Simulation summary

At the r2SCAN level, orthorhombic La$_{2}$Cu$_{2}$Sn (space group Cmmm) shows a volume of 24 Å³/atom.